t-HfO2 (112) slab in vacuum (P42/nmc, 8 cation layers), planes indexed in a 3.6 Å × 3.6 Å × 5.2 Å cell, 3 O → 2 N exchanges at a coverage of 1 per 36 Å² cell on each face by r²SCAN+rVV10 (remark: not checked against measurements) => bulk energy of the parent phase with respect to monoclinic P21/c bulk 127.8 meV per cation
substrate-free ZrO2 film with a thickness of 7 cation layers, cut parallel to the (001) plane of the polar Pca21 crystal, polar axis: c, adsorbates: none, face labels: as-cut polarization by r²SCAN on r²SCAN+rVV10 geometries (remark: not checked against measurements) => bulk energy of the parent phase with respect to monoclinic P21/c bulk 50.0 meV per cation
antipolar Pbca Hf0.5Zr0.5O2 (011) slab in vacuum (3 cation layers), clean slab, Hf and Zr on alternating planes, indexed to a 10.0 × 5.2 × 5.1 Å bulk cell by PBEsol on r²SCAN+rVV10 geometries (remark: not checked against measurements) => bulk energy of the parent phase with respect to monoclinic P21/c bulk 40.9 meV per cation